Calculated properties

HSE06 hybrid DFT run on ZnNaCsS2 in C2/c, monoclinic finished: volume = 27 Å³ per atom
mTASK run on scheelite-type strontium molybdate, Ce on the Sr site (CeSr), substituted fraction x = 1/4 finished: net spin moment of the cell = 2 μB, largest spin moment on one atom = 0.933 μB
DFT-LDA run on CaNbPd6 in P4/mmm, La substituting for Ca, 1 in 4 finished: density of states within about 0.4 eV of the Fermi level = 0.312 states/eV per atom
HSE06 hybrid DFT run on (11-20) Cd3MgSTe3 surface in P3m1, trigonal, slab thickness = 8.9 Å finished: calculated smallest direct gap = 2.559 eV
r²SCAN+D3(BJ) run on Ca3Mg7In4 in P-1, Ba substituting for Ca (18-fold site), 1 in 6 finished: substitution energy = -0.1 eV
r2SCAN meta-GGA run on Sn4Pt3RhCa2 in P-4m2, tetragonal, neutral Pt-on-Sn antisite defect (PtSn) (site 2 of 3), 30-atom host supercell, chemical potentials taken from the elemental phases finished: formation energy = 0.5 eV
DFT (PBEsol) run on (100) Al8Nb3 surface in C2/m, monoclinic, slab thickness = 9.2 Å finished: surface energy = 2.1 J/m²
TM run on BiMgRb in P4/nmm, tetragonal, Sb on the Bi site (SbBi), substituted fraction x = 1/8 finished: substitution energy = -0.3 eV
HSE06+D3 run on Li2H6SO3 in Amm2, orthorhombic finished: volume = 9 Å³ per atom
HSEsol run on Zr3NO in R-3, rhombohedral, neutral Zr vacancy (VZr), 30-site supercell finished: density of states within about 0.4 eV of the Fermi level = 0.356 states/eV per atom
optB86b-vdW run on Sn3Pd12Nb in P4/mmm, tetragonal, neutral Pd vacancy (VPd) (site 4 of 5), 32-atom host supercell, chemical potentials taken from the elemental phases (remark: doubtful: it includes the strain energy of another functional's geometry) finished: formation energy = 1.9 eV
SG4 run on (10-10) ordered InP0.25As0.75 surface in R-3m, rhombohedral, slab thickness = 5.7 Å finished: work function = 4.4 eV
DFT (PBEsol) run on (100) Ni2HfB2 surface in I4/mmm, tetragonal, slab thickness = 10.2 Å finished: surface energy = 3.4 J/m²
optPBE-vdW run on KNbO3 (potassium niobium oxide) in P4mm, tetragonal, Eu on the K site (EuK), dopant: Eu, 16.7% (remark: doubtful) finished: net spin moment of the cell = 6.817 μB, largest spin moment on one atom = 6.474 μB
mBEEF run on (100) ZrLaAs surface in P4/nmm, tetragonal, slab thickness = 10.4 Å finished: work function = 3.2 eV
MACE-MPA-0 (machine-learned potential) run on L12 TaIr3 in Pm-3m, (311) surface, 5.9 Å film finished: surface energy = 3.1 J/m²